DFT results

Task: estimate the r2SCAN+rVV10 result for the reaction HCl(g) → Cl* + H* (dissociative adsorption) at the two atoms of one dimer (bare As and bare As) on GaAs (001) (clean, c(4x4) beta reconstruction) (middle dimer in its block, cell area 1.28 nm²).
Answer: length of the new Cl-As bond in the product 2.56 Å and length of the new H-As bond in the product 1.51 Å

Q: What does rev-vdW-DF2//r2SCAN+rVV10 give for the etch step (*N)2(*NH)SiH + HF(g) → (*N)2(*NH)SiF + H2(g) (HF replacing H) on β-Si3N4(0001) with 6.0 NH2 and 6.0 NH per nm² (1.50 nm² cell) (remark: not checked against measurements)?
A: The adsorption energy before reaction (negative if bound) is -0.56 eV, the reaction energy (from the separated reactants to the separated products) is -1.50 eV, the reaction energy (from the separated reactants to the adsorbed products, before desorption) is -1.56 eV and the desorption energy of the gaseous product is 0.06 eV.

Task: estimate the PBEsol on r2SCAN geometries result for the model's 39 O atoms bonded to four Zr in the monoclinic ZrO2(010) in a stack of (010)-oriented monoclinic ZrO₂ between two (001)-oriented TiN electrodes (remark: atoms' shifts narrowly missed their lab check; one small model of the interface; the stack has a lower, rebuilt form; the stack's own moments are left out; the shift's zero is unsure by a few tenths of an eV).
Answer: mean initial-state O 1s binding-energy shift (relative to the mean line 3 to 5.5 Å from the metal in the monoclinic ZrO2(010)) 0.35 eV, lowest initial-state O 1s binding-energy shift (relative to the mean line 3 to 5.5 Å from the metal in the monoclinic ZrO2(010)) -0.13 eV and highest initial-state O 1s binding-energy shift (relative to the mean line 3 to 5.5 Å from the metal in the monoclinic ZrO2(010)) 0.74 eV

Q: What does DFT (r2SCAN) give for an Sc atom dissolved interstitially in amorphous Al₂O₃ (charge state q = +1, electron chemical potential at midgap, average over the cells' most stable sites) (remark: not checked against measurements; a learned potential made the glass; the glass settled further in some cells; charge or spin leaves the guest in some cells)?
A: The solution energy (against bulk Sc) is -1.25 eV and the solution energy (against a free Sc atom) is -5.26 eV.

Q: What does DFT (r2SCAN) give for an In atom (bonded to 5 O; to 6 O without the defect; 2.60 Å from the defect) at interstitial H (charge +1; as a hydroxyl; nearest metals Ga at 2.4 Å, In at 2.6 Å, In at 2.6 Å, In at 2.9 Å and In at 3.2 Å) in indium gallium oxide (amorphous, 1 In per 1 Ga) (remark: not checked against measurements; a learned potential made the glass; without the cell's charged background, about 0.2 eV higher per unit of positive charge; with the core hole its sign may differ)?
A: The initial-state In 1s binding-energy shift (relative to its element's mean in the defect-free film) is 0.08 eV and the initial-state In 1s binding-energy shift (relative to the same atom without the defect) is 0.50 eV.

Task: estimate the RPBE result for the clean Ta-terminated θ-TaN(0001) surface with an adsorbed Ru_6 cluster (non-reacted adsorption configuration) (remark: the same calculation in r2SCAN+rVV10 missed its lab check).
Answer: energy of the heaped or upright form less the flat-lying form 3.23 eV

Task: estimate the r2SCAN ΔSCF result for F on O's site next to a vacancy of O in monoclinic ZrO2 (P21/c) (charge +1, on the O site with 4 Zr at 2.15 to 2.27 Å and the O site with 3 Zr at 2.05 to 2.16 Å, atom: Zr with 5 O at 2.05 to 2.21 Å and 1 F at 2.17 Å, 2.2 Å from the defect) (remark: such values missed their lab check, which had only other elements).
Answer: core-level Zr 3d binding-energy shift (relative to the perfect crystal) -0.46 eV, initial-state part of the Zr 3d shift (relative to the perfect crystal) 0.09 eV and final-state (screening) part of the Zr 3d shift (relative to the perfect crystal) -0.55 eV

Q: What does HSE06 (partly with r2SCAN force constants) + T-matrix and Boltzmann transport give for the Cu_C defect in cubic diamond (C) (charge q = 0, 2S = 3) (remark: the same calculation in r2SCAN missed its lab check; leaves out scattering by the defect's spin or reorientation; from a small supercell, whose images affect the defect strongly)?
A: The lattice thermal conductivity at 300 K (1e17 defects/cm³) is 2590 W/(m K), the lattice thermal conductivity at 300 K (1e18 defects/cm³) is 2430 W/(m K), the lattice thermal conductivity at 300 K (1e19 defects/cm³) is 1730 W/(m K) and the lattice thermal conductivity at 300 K (1e20 defects/cm³) is 644 W/(m K).

Q: What does optB88-vdW//rev-vdW-DF2 give for the reaction MoOF3* → MoOF2* + F* on Mo(111) (remark: the same calculation in rev-vdW-DF2 missed its lab check; no saddle was found on the path; the top lies below the separated reactants or products)?
A: The energy of the proposed path's top above the adsorbed reactant is -0.01 eV.

Task: estimate the PBEsol (partly with r2SCAN force constants) + T-matrix and Boltzmann transport result for the Si_O defect in α-Al₂O₃ (BTE-RTA, T = 300 K, n_def = 1 × 10^20 cm^-3, charge q = +4, Si relaxed into a vacancy–Si_i-like complex, phonon–electron scattering omitted) (remark: the same calculation in r2SCAN missed its lab check on dopants that give free carriers; the defect's scattering is probably a little low).
Answer: phonon frequency (below which 50% of the heat is carried) 3.7 THz and phonon mean free path (below which 50% of the heat is carried) 49 nm

Task: estimate the RPBE at r2SCAN's lattice result for Nb_Hf-C_O in baddeleyite-type HfO₂ (charge -1, at a 4-fold site of O, C1 symmetry, local vibrational mode: the only one, mainly a stretch of Nb-C) (remark: its lab check passed, but had no case like this).
Answer: harmonic wavenumber 907 cm-1

Task: estimate the ωB97M(2) with measured sublimation enthalpies result for the reaction 1/2 [RhCl(CO)2]2(g) + 1/10 Si2H6(g) → Rh(s) + 1/5 SiCl2(g) + 2 CO(g) + 3/5 HCl(g) (remark: the same calculation in ωB97M-V missed its lab check).
Answer: reaction enthalpy at 298 K 1.06 eV

Task: estimate the LAK on r2SCAN geometries result for a Ga atom (bonded to 4 O; 3.51 Å from the defect) at an O vacancy (charge +2; the missing O was bonded to 2 In and 1 Zn; nearest metals In at 2.2 Å, Zn at 2.5 Å, Ga at 2.9 Å, In at 3.4 Å and Zn at 3.5 Å) in amorphous InGaZnO₄ cooled from the melt at 3 K/ps (remark: such values missed their lab check; a learned potential made the glass).
Answer: quadrupole coupling C_Q of ⁷¹Ga 23.9 MHz

Task: estimate the PBEsol on rescaled r2SCAN geometries result for the Sᵢ defect in IrAl (Pm-3m) (P_S₂ = 1 bar, solid solution only, compounds not considered) (remark: not checked against measurements; the real crystal is probably full of vacancies, unlike this ideal one; the small cell strains the interstitial, raising its energy).
Answer: log10 of the solubility in S atoms per host atom (100 °C) -79.1, log10 of the solubility in S atoms per host atom (400 °C) -45.8 and log10 of the solubility in S atoms per host atom (800 °C) -30.3

Q: What does r2SCAN-D4//rev-vdW-DF2 give for gaseous TaBr5 in the saturated vapor over solid Ta2Br10 (molecular crystal, space group C2/m, 3 formula units per primitive cell) (remark: the same calculation in rev-vdW-DF2 missed its lab check on differences between like compounds; melting and decomposition are ignored)?
A: The mole fraction (at the temperature where the vapor pressure is 1 Torr) is 1.

Task: estimate the LC-ωPBE-D3(BJ)/SMD//B3LYP-D4 result for the oxidation of the Ge–H bond in the SiGe cluster model GeH(SiH₃)₂–H by HO₂⁻ in water (3 further explicit waters, etchant at 1 mol/L) (remark: this method missed its lab check).
Answer: Gibbs energy of the reactant complex relative to the separated reactants (25 °C) 17.7 kJ/mol and Gibbs energy of the product complex relative to the separated reactants (25 °C) -331.8 kJ/mol

Q: What does LAK on r2SCAN geometries give for an O atom (bonded to 2 In and 1 Zn; 3.86 Å from the defect) at interstitial H (charge -1; as a hydroxyl; nearest metals Zn at 2.4 Å, Zn at 2.4 Å, In at 2.5 Å, In at 2.6 Å and Zn at 3.4 Å) in indium zinc oxide (amorphous, 1 In per 3 Zn) (remark: such values missed their lab check; a learned potential made the glass; it may ionize in a larger cell; metals trap two of the electrons, and in HSE06 such forms are almost never as stable as charge +1)?
A: The quadrupole coupling C_Q of ¹⁷O is 2.63 MHz.

Q: What does rev-vdW-DF2 give for solid In(C7H11N2)(Me)2 (C7H11N2 has SMILES CN(C)Cc1ccc[n-]1) (molecular crystal, P21/c symmetry, primitive-cell Z = 4, hypothetical structure with the Al analogue as template) (remark: the real compound may be bridged, and far less volatile)?
A: The mean In-N bond length is 2.285 Å, the mean In-C bond length is 2.171 Å, the shortest intermolecular C-H contact is 2.69 Å, the shortest intermolecular H-H contact is 2.22 Å, the shortest intermolecular C-C contact is 3.39 Å and the shortest intermolecular In-C contact is 3.65 Å.

Task: estimate the B2GP-PLYP-D3(BJ)//ωB97X-D3(BJ) result for F atom elimination from SeF₆ upon gas-phase electron capture to leave the SeF₅⁻ anion (remark: not checked against measurements).
Answer: thermochemical threshold energy at 0 K -1.59 eV

Task: estimate the TASK on r2SCAN geometries result for the ISF lying in the (111) plane of SiC (F-43m) (εzz = +3% (z ∥ plane normal), enthalpy at the corresponding fixed σzz, repeat distance 52 Å) (remark: not checked against measurements; a shift away from the gap comes only from the repetition; not converged with the faults' spacing).
Answer: calculated band gap narrowing 0.018 eV, valence band edge relative to the perfect crystal's 0.052 eV and conduction band edge relative to the perfect crystal's 0.034 eV

Q: What does transition-state theory on r2SCAN+rVV10 give for the reaction Hf(NMe2)4 → Hf(NMe2)3* + NMe2* (Hf(NMe2)4 = tetrakis(dimethylamido)hafnium) at a full inhibitor layer of pyridine (bound by pyridine → C5H4N* + H*; 3.8 per nm²) on clean (001) surface of C54-type TiSi₂ (10 Pa gas pressure, 1.57 nm² cell) (remark: not checked against measurements; an unconfirmed saddle; the inhibitors move aside, over an unknown barrier; the slab has a lower form; with estimated vibrations)?
A: The log10 of the prefactor of the reaction from the adsorbed state in s⁻¹ (250 °C) is 8.1 and the log10 of the rate constant of the reaction from the adsorbed state in s⁻¹ (250 °C) is -18.1.

Q: What does PBE0-D3(BJ) give for gaseous TiCl4(PMe3)?
A: The dipole moment is 6.46 D, the HOMO energy is -7.45 eV, the calculated HOMO-LUMO gap is 4.34 eV, the zero-point energy is 316.0 kJ/mol, the standard entropy at 298 K is 506 J/(mol K) and the harmonic wavenumber of the strongest infrared band is 454 cm-1.

Task: estimate the ωB97M-V//ωB97X-D3(BJ) result for the gas-phase insertion reaction of SiH₂ with Ta(CH₃)₃Cl₂ giving Ta(SiH₂Cl)(CH₃)₃Cl (remark: this method missed its lab check on transition metals' reaction enthalpies; the bond is only partly broken in the product).
Answer: reaction enthalpy at 298 K -147.9 kJ/mol, Gibbs energy of reaction at 100 °C and 1 bar -85.8 kJ/mol, Gibbs energy of reaction at 200 °C and 1 bar -69.9 kJ/mol, Gibbs energy of reaction at 300 °C and 1 bar -54.3 kJ/mol and Gibbs energy of reaction at 400 °C and 1 bar -39.0 kJ/mol

Q: What does transition-state theory on r2SCAN+rVV10 give for a single Cu adatom at an A step (with a square microfacet), with Bi in every second site of its edge, of Cu(111) (remark: this method missed its lab check on barriers; the adatom is metastable, as it's lower once it enters or rearranges the surface; the added element's arrangement is assumed; the prefactor is assumed, and may be tenfold off)?
A: The rate per path of descending the step by exchange (25 °C) is 44000 s⁻¹, the rate per path of descending the step by exchange (100 °C) is 1.5e+06 s⁻¹, the rate per path of descending the step by exchange (250 °C) is 8.6e+07 s⁻¹ and the rate per path of descending the step by exchange (400 °C) is 8.1e+08 s⁻¹.